* organosilica glass (SiCOH) with equimolar CH3 and Si (model composition Si22C22O33H66), reaction Si-CH3 + H2O → Si-OH + CH4 of one molecule with one Si-CH3 bond, one bond selected for low E_TS, r = 1.84 Å, θ(Si–C–X) = 111°/111°/112°, nearest neighbors of attacked Si: 3 O and 1 C, of leaving C: 3 H and 1 Si: r2SCAN+rVV10 (remark: the glass is a bond-switching model) zero-point correction to the energy of the molecule beside the bond before it reacts (relative to the free gas and the empty glass) 0.08 eV, zero-point correction to the transition-state energy (relative to the free gas and the empty glass) -0.04 eV, zero-point correction to the reaction energy (from the free gas and the empty glass, with the by-product removed to the gas) 0.03 eV